Computed values

[SG4] Pt2Si in P-62m: formation energy = -0.70 eV/atom [observed: Pt2Si (I4/mmm): formation enthalpy -213 kJ/mol (298 K)]
[WC] Ba2PtO4 in Cmmm (remark: doubtful: it includes the strain energy of another functional's geometry): formation energy = -1.74 eV/atom
[DFT (LDA)] Ti3ZnC2 MAX phase (remark: doubtful: it includes the strain energy of another functional's geometry): formation energy = -0.75 eV/atom
[hybrid DFT (HSE06)] ordered Zr0.5Ti1.5C in Pm: formation energy = -0.74 eV/atom
[r²SCAN+D3(BJ)] BaMgF4 in Cmcm (remark: doubtful: it includes the strain energy of another functional's geometry): formation energy = -4.04 eV/atom
[hybrid DFT (HSE06)] Ag5Au in Pmmm: formation energy = -0.03 eV/atom
[hybrid DFT (HSE06)] FeAlO4 in P2_1/c (remark: not the ground state): formation energy = -1.72 eV/atom
[SevenNet-l3i5 (machine-learned potential)] TaW3N4 in Cmm2: formation energy = -0.39 eV/atom
[DFT-PBEsol] ordered Mg0.25Hg0.75S0.5Se0.5 in R3m: formation energy = -0.48 eV/atom
[BLYP] MgPb2SnS4 in P2/m: formation energy = -0.72 eV/atom
[rSCAN] ordered AuIn0.5Ga0.5Te2 in I-42m (remark: doubtful: it includes the strain energy of another functional's geometry): formation energy = -0.28 eV/atom
[LAK] CaSnSeTe in Pmm2 (remark: doubtful: it includes the strain energy of another functional's geometry): formation energy = -1.06 eV/atom
[MACE-MPA-0 (machine-learned potential)] Cd2Y in Fd-3m: formation energy = -0.29 eV/atom
[DFT (LDA)] Y3Sc3AuSi2 in P-62m (remark: doubtful: it includes the strain energy of another functional's geometry): formation energy = -0.68 eV/atom
[DFT (LDA)] BaIn2O4 in P2_1/m (remark: doubtful: it includes the strain energy of another functional's geometry): formation energy = -2.23 eV/atom
[TM] Mg2RhAu4 in I4/mmm: formation energy = -0.28 eV/atom
[r²SCAN+rVV10] SrAuSn in P6_3/mmc: formation energy = -0.76 eV/atom
[DFT (r2SCAN)] Lu4S2TeSeH4 in C2/m: formation energy = -1.49 eV/atom
[SCAN] PbCd4Te2Se3 in Cm (remark: doubtful: it includes the strain energy of another functional's geometry): formation energy = -0.53 eV/atom
[optB88-vdW] Ca2FeO3 in P-3m1 (remark: doubtful: it includes the strain energy of another functional's geometry): formation energy = -2.55 eV/atom
[DFT (r2SCAN)] ordered Ba0.75Sr0.25 in Cmmm: formation energy = 0.00 eV/atom
[DFT (LDA)] MgCdVO4 in Cm: formation energy = -2.29 eV/atom
[hybrid DFT (HSE06)] AlSn3C3N in Pm: formation energy = 0.38 eV/atom
[hybrid DFT (HSE06)] LaAuZn2Sn in I4mm: formation energy = -0.60 eV/atom
[MS1] LaMnFeSi2 in I-4m2 (remark: doubtful: it includes the strain energy of another functional's geometry): formation energy = -0.45 eV/atom
[PET-MAD-S 1.6 (machine-learned potential)] TaTiSi in I4/mmm: formation energy = -0.61 eV/atom
[DFT (r2SCAN)] TaTiW6 in Cmmm: formation energy = -0.06 eV/atom
[PBEsol+D3(BJ)] BaAlGaTe4 in P-42m: formation energy = -0.81 eV/atom
[PET-OMat-S (machine-learned potential)] CaCdSi in P6_3/mmc: formation energy = -0.33 eV/atom
[BEEF-vdW] YMn2O6 in P-31m: formation energy = -2.21 eV/atom
[DFT-PBEsol] Hf2CuNi in Amm2: formation energy = -0.30 eV/atom
[DFT (r2SCAN)] PbZrO3 in Cm: formation energy = -2.71 eV/atom